Calculations on KScS2 (P-3m1) with DFT-PBEsol yield an elastic constant C13 of 23.72 GPa, an elastic constant C33 of 110.1 GPa, an elastic constant C44 of 25.56 GPa, a Poisson's ratio (Hill average) of 0.253, a longitudinal speed of sound in a polycrystal of 5.852 km/s and a transverse speed of sound in a polycrystal of 3.366 km/s. With DFT (LDA), we obtain for Co2WAl (P4/mmm) an elastic constant C13 of 188.6 GPa, an elastic constant C33 of 383.1 GPa, an elastic constant C44 of 191.2 GPa, a Poisson's ratio (Hill average) of 0.262, a longitudinal speed of sound in a polycrystal of 6.295 km/s and a transverse speed of sound in a polycrystal of 3.577 km/s. Calculations on MgLaGe2 (P4/mmm) with DFT-PBEsol yield an elastic constant C13 of 46.23 GPa, an elastic constant C33 of 130.3 GPa, an elastic constant C44 of 43.36 GPa, a Poisson's ratio (Hill average) of 0.250, a longitudinal speed of sound in a polycrystal of 4.503 km/s and a transverse speed of sound in a polycrystal of 2.599 km/s. Calculations on tetragonal Ca4CoCuAg2N2 (I4/mmm, tetragonal) with DFT-PBEsol yield an elastic constant C13 of 44.01 GPa, an elastic constant C33 of 195.0 GPa, an elastic constant C44 of 36.08 GPa, a largest spin moment on one atom of 1.080 μB, a Poisson's ratio (Hill average) of 0.269 and a longitudinal speed of sound in a polycrystal of 5.080 km/s. Calculations on hexagonal TiSiC2 (P6_3mc, hexagonal) with DFT-PBEsol yield an elastic constant C13 of 128.9 GPa, an elastic constant C33 of 246.0 GPa, an elastic constant C44 of 53.94 GPa, a Poisson's ratio (Hill average) of 0.320, a longitudinal speed of sound in a polycrystal of 8.953 km/s and a transverse speed of sound in a polycrystal of 4.603 km/s. With DFT-PBEsol, we obtain for trigonal TiZr2MoN4 (P3m1, trigonal) an elastic constant C13 of 164.3 GPa, an elastic constant C33 of 636.9 GPa, an elastic constant C44 of 124.5 GPa, a largest spin moment on one atom of 0.147 μB, a Poisson's ratio (Hill average) of 0.277 and a longitudinal speed of sound in a polycrystal of 7.945 km/s. Calculations on LiGaSe2 (I-42d) with DFT-PBEsol yield an elastic constant C13 of 34.08 GPa, an elastic constant C33 of 53.07 GPa, an elastic constant C44 of 26.35 GPa, a Poisson's ratio (Hill average) of 0.307, a longitudinal speed of sound in a polycrystal of 3.808 km/s and a transverse speed of sound in a polycrystal of 2.008 km/s. With DFT-PBEsol, we obtain for rhombohedral CdPbPAs (R3m, rhombohedral) an elastic constant C13 of 28.27 GPa, an elastic constant C33 of 83.41 GPa, an elastic constant C44 of 12.89 GPa, a Poisson's ratio (Hill average) of 0.345, a longitudinal speed of sound in a polycrystal of 3.439 km/s and a transverse speed of sound in a polycrystal of 1.675 km/s. With DFT-PBEsol, we obtain for trigonal CsLiZnO2 (P3m1, trigonal) an elastic constant C13 of 33.35 GPa, an elastic constant C33 of 153.6 GPa, an elastic constant C44 of 30.99 GPa, a Poisson's ratio (Hill average) of 0.262, a longitudinal speed of sound in a polycrystal of 4.773 km/s and a transverse speed of sound in a polycrystal of 2.710 km/s. With DFT-PBEsol, we obtain for rhombohedral KBrCl2 (R-3m, rhombohedral) an elastic constant C13 of 7.74 GPa, an elastic constant C33 of 28.91 GPa, an elastic constant C44 of 7.18 GPa, a Poisson's ratio (Hill average) of 0.363, a longitudinal speed of sound in a polycrystal of 2.656 km/s and a transverse speed of sound in a polycrystal of 1.231 km/s. Calculations on rhombohedral PdSnTe2 (R-3m, rhombohedral) with DFT-PBEsol yield an elastic constant C13 of 61.77 GPa, an elastic constant C33 of 92.57 GPa, an elastic constant C44 of 51.07 GPa, a Drude plasma energy (mean over directions) of 6.950 eV, a Drude plasma energy (in the basal plane) of 6.732 eV and a Drude plasma energy (along c) of 7.366 eV. With DFT-PBEsol, we obtain for LaNiCuGa (R3m) an elastic constant C13 of 56.60 GPa, an elastic constant C33 of 114.4 GPa, an elastic constant C44 of 24.32 GPa, a Drude plasma energy (mean over directions) of 4.556 eV, a Drude plasma energy (in the basal plane) of 5.149 eV and a Drude plasma energy (along c) of 3.041 eV. With DFT (LDA), we obtain for hexagonal KCuS (P-6m2, hexagonal) an elastic constant C13 of 19.80 GPa, an elastic constant C33 of 68.28 GPa, an elastic constant C44 of 22.08 GPa, a Poisson's ratio (Hill average) of 0.254, a longitudinal speed of sound in a polycrystal of 5.141 km/s and a transverse speed of sound in a polycrystal of 2.951 km/s. When TiAl (γ, P4/mmm) is measured, the Poisson's ratio is 0.238. Calculations on gamma-titanium aluminide with DFT-PBEsol yield an elastic constant C13 of 91.55 GPa, an elastic constant C33 of 175.1 GPa, an elastic constant C44 of 120.3 GPa, a Poisson's ratio (Hill average) of 0.254, a longitudinal speed of sound in a polycrystal of 7.391 km/s and a transverse speed of sound in a polycrystal of 4.246 km/s. Calculations on tetragonal SrCu2P (I-4m2, tetragonal) with DFT-PBEsol yield an elastic constant C13 of 38.68 GPa, an elastic constant C33 of 135.8 GPa, an elastic constant C44 of 21.10 GPa, a Drude plasma energy (mean over directions) of 3.516 eV, a Drude plasma energy (in the basal plane) of 3.187 eV and a Drude plasma energy (along c) of 4.094 eV. With DFT-PBEsol, we obtain for Zr2MoRh (P4/mmm) an elastic constant C13 of 117.2 GPa, an elastic constant C33 of 276.1 GPa, an elastic constant C44 of 52.09 GPa, a Drude plasma energy (mean over directions) of 4.699 eV, a Drude plasma energy (in the basal plane) of 4.861 eV and a Drude plasma energy (along c) of 4.357 eV. With DFT-PBEsol, we obtain for tetragonal Ga4AlP4As (I-4m2, tetragonal) an elastic constant C13 of 59.06 GPa, an elastic constant C33 of 127.5 GPa, an elastic constant C44 of 62.55 GPa, a Poisson's ratio (Hill average) of 0.249, a Vickers hardness (empirical estimate) of 7.454 GPa and a longitudinal speed of sound in a polycrystal of 6.039 km/s. With DFT (LDA), we obtain for trigonal SrAg2S2 (P-3m1, trigonal) an elastic constant C13 of 51.52 GPa, an elastic constant C33 of 113.3 GPa, an elastic constant C44 of 22.02 GPa, a Poisson's ratio (Hill average) of 0.336, a longitudinal speed of sound in a polycrystal of 4.325 km/s and a transverse speed of sound in a polycrystal of 2.152 km/s. Calculations on tetragonal RhCu2Ga (P4/mmm, tetragonal) with hybrid DFT (HSE06) yield an elastic constant C13 of 118.1 GPa, an elastic constant C33 of 234.6 GPa, an elastic constant C44 of 92.80 GPa, a Poisson's ratio (Hill average) of 0.306, a longitudinal speed of sound in a polycrystal of 5.239 km/s and a transverse speed of sound in a polycrystal of 2.768 km/s. With DFT-PBEsol, we obtain for tetragonal ordered GaP0.2As0.8 (I-4m2, tetragonal) an elastic constant C13 of 51.23 GPa, an elastic constant C33 of 113.9 GPa, an elastic constant C44 of 56.91 GPa, a Poisson's ratio (Hill average) of 0.242, a Vickers hardness (empirical estimate) of 6.801 GPa and a longitudinal speed of sound in a polycrystal of 5.092 km/s. With DFT-PBEsol, we obtain for NaAg4Cl5 (I4/mmm) an elastic constant C13 of 38.42 GPa, an elastic constant C33 of 74.20 GPa, an elastic constant C44 of 6.22 GPa, a Poisson's ratio (Hill average) of 0.409, a longitudinal speed of sound in a polycrystal of 3.468 km/s and a transverse speed of sound in a polycrystal of 1.362 km/s. Calculations on rhombohedral Sn2AlTaO6 (R-3, rhombohedral) with DFT-PBEsol yield an elastic constant C13 of 91.93 GPa, an elastic constant C33 of 288.2 GPa, an elastic constant C44 of 64.81 GPa, a Poisson's ratio (Hill average) of 0.320, a longitudinal speed of sound in a polycrystal of 5.647 km/s and a transverse speed of sound in a polycrystal of 2.904 km/s. With hybrid DFT (HSE06), we obtain for trigonal EuMn2Bi2 (P-3m1, trigonal) (remark: not the ground state) an elastic constant C13 of 21.88 GPa, an elastic constant C33 of 62.56 GPa, an elastic constant C44 of 23.65 GPa, a largest spin moment on one atom of 7.071 μB, a Poisson's ratio (Hill average) of 0.253 and a longitudinal speed of sound in a polycrystal of 3.069 km/s. Calculations on MgHgSi2Sb4 (I-4) with DFT (r2SCAN) yield an elastic constant C13 of 39.91 GPa, an elastic constant C33 of 66.75 GPa, an elastic constant C44 of 32.93 GPa, a Poisson's ratio (Hill average) of 0.290, a longitudinal speed of sound in a polycrystal of 3.962 km/s and a transverse speed of sound in a polycrystal of 2.153 km/s. Calculations on ZrSHCl (R3m) with DFT (LDA) yield an elastic constant C13 of 11.97 GPa, an elastic constant C33 of 52.60 GPa, an elastic constant C44 of 12.19 GPa and a Poisson's ratio (Hill average) of 0.249. Calculations on tetragonal In2GaAl2N5 (I-4m2, tetragonal) with DFT-PBEsol yield an elastic constant C13 of 139.9 GPa, an elastic constant C33 of 224.1 GPa, an elastic constant C44 of 113.8 GPa, a Poisson's ratio (Hill average) of 0.293, a Vickers hardness (empirical estimate) of 12.29 GPa and a longitudinal speed of sound in a polycrystal of 7.029 km/s. Calculations on trigonal AcScSO6 (P312, trigonal) with DFT-PBEsol yield an elastic constant C13 of 91.18 GPa, an elastic constant C33 of 188.0 GPa, an elastic constant C44 of 59.88 GPa, a Poisson's ratio (Hill average) of 0.328, a longitudinal speed of sound in a polycrystal of 6.204 km/s and a transverse speed of sound in a polycrystal of 3.142 km/s. Calculations on tetragonal Ta2Pb (I4/mmm, tetragonal) with hybrid DFT (HSE06) yield an elastic constant C13 of 106.8 GPa, an elastic constant C33 of 267.0 GPa, an elastic constant C44 of 94.18 GPa, a Poisson's ratio (Hill average) of 0.279, a longitudinal speed of sound in a polycrystal of 4.170 km/s and a transverse speed of sound in a polycrystal of 2.308 km/s. With DFT-PBEsol, we obtain for tetragonal MgNiGa (I4mm, tetragonal) an elastic constant C13 of 64.49 GPa, an elastic constant C33 of 105.2 GPa, an elastic constant C44 of 75.59 GPa, a Poisson's ratio (Hill average) of 0.277, a longitudinal speed of sound in a polycrystal of 5.032 km/s and a transverse speed of sound in a polycrystal of 2.796 km/s. Experiment gives MgTiO3 (ilmenite structure, R-3) a longitudinal speed of sound of 8.38 km/s (polycrystal) and a transverse speed of sound of 4.49 km/s (polycrystal). Calculations on LiNbO3-type magnesium metatitanate (R3c, rhombohedral) with DFT-PBEsol yield an elastic constant C13 of 99.36 GPa, an elastic constant C33 of 266.7 GPa, an elastic constant C44 of 74.62 GPa, a Poisson's ratio (Hill average) of 0.289, a longitudinal speed of sound in a polycrystal of 8.528 km/s and a transverse speed of sound in a polycrystal of 4.649 km/s. Calculations on tetragonal AlB2N2P (I-4m2, tetragonal) with DFT-PBEsol yield an elastic constant C13 of 136.9 GPa, an elastic constant C33 of 397.1 GPa, an elastic constant C44 of 199.4 GPa, a Poisson's ratio (Hill average) of 0.195, a Vickers hardness (empirical estimate) of 25.11 GPa and a longitudinal speed of sound in a polycrystal of 11.71 km/s. Calculations on Ba2CdCu (R3m) with DFT-PBEsol yield an elastic constant C13 of 7.97 GPa, an elastic constant C33 of 16.27 GPa, an elastic constant C44 of 5.00 GPa, a Poisson's ratio (Hill average) of 0.348, a longitudinal speed of sound in a polycrystal of 2.135 km/s and a transverse speed of sound in a polycrystal of 1.031 km/s.